Computed values

Calculations on the neutral Ag vacancy (V_Ag) in monoclinic Ag₂HgSnSe₃S (Cm) (Ag-rich growth conditions) with r2SCAN+rVV10 yield a formation energy of 0.48 eV.
Calculations on triclinic Ge₁₅VTe₈Se₈ (P1) with DFT (r2SCAN) yield a formation energy of -0.12 eV/atom.
With RPBE, we obtain for the (210) surface of Ni3RhSi8 (Pm-3m) (no spin) a surface energy of 1.15 J/m2.
Calculations on the (0001) surface of pyrophanite (MnTiO₃) (on: anion, u: Ti 4) with r2SCAN+U with 4 eV on Ti yield an adsorption energy of H on an anion of 0.34 eV.
With hybrid DFT (HSE06), we obtain for rhombohedral Pb₃Bi₂Se₆ (R-3m) a theoretical band gap of 0.73 eV.
Calculations on tetragonal LaPd₄Au₂ (I4/mmm) with DFT (r2SCAN) yield a bulk modulus of 139 GPa.
With DFT (r2SCAN), we obtain for orthorhombic Ca₂Ag₂Zn (Immm) a density of 5.08 g/cm³, an energy above competing phases of 12 meV/atom, a cohesive energy of 2.57 eV/atom and a states at Fermi level of 0.53 per eV per atom.
With r2SCAN+rVV10, we obtain for Ti3Sn (Pm-3m) a net magnetic moment of 0.99 μB/atom.